First-principles data

Calculations on thermal ALD of Rh on Rh(111) from Rh(CH2CHCHCH2)Cp, then (CH3)3CNH2 (doses: 10 Pa for 2 s then 100 Pa for 10 s, with 5 s purges) with a mean-field microkinetic model on r2SCAN+rVV10//rev-vdW-DF2 (worse than guessing on published processes) (remark: this model missed its lab check; the precursor already loosens a ligand as it lands; the model has no sink for the precursor's carbon, so any that stays limits growth; the slab's lower magnetic state isn't used; no growth of Rh, with solid C favoured; that may be false, as this functional puts deposition too far uphill; not yet steady) yield a net Rh gain per ALD cycle at a substrate temperature of 400 °C of 0.00 atoms/nm².